Simulation summary

Calculations on the (100) face of orthorhombic Ca2SnO4 (calcium orthostannate) (Pbam, orthorhombic) (d_slab = 14.3 Å) with r²SCAN yield a CBM depth below vacuum of 3.57 eV.